With r2SCAN+rVV10, we obtain for initially bare tetragonal SrTiO3(001), SrO-ended, after replacing 0.8 O per nm² by S (lateral cell area of 1.21 nm²) a number of cleaved back bonds in the supercell of 0.

Calculations on Cl-covered GaAs(110) at a coverage of 17.7 Cl atoms/nm², starting from the clean surface (lateral cell area of 1.35 nm²) with r2SCAN+rVV10 (remark: a rebuilt layer, which a real surface needn't reach) yield a number of cleaved back bonds in the supercell of 21.

Calculations on pristine CoSi2(111) slab with Si-Co-Si trilayer termination after O adsorption at 3.6 per nm² (lateral cell area of 1.10 nm²) with r2SCAN+rVV10 (remark: a rebuilt layer, which a real surface needn't reach) yield a number of cleaved back bonds in the supercell of 6.

With r2SCAN+rVV10, we obtain for initially bare Au(111), after adsorbing 3.4 Cl per nm² (0.87 nm² cell) a number of cleaved back bonds in the supercell of 0.

With r2SCAN+rVV10, we obtain for Ge(100)-(2×1):Cl (one Cl on each dimer atom) with 0.8 Cl per nm² replaced by F (lateral cell area of 1.28 nm²) a number of cleaved back bonds in the supercell of 0.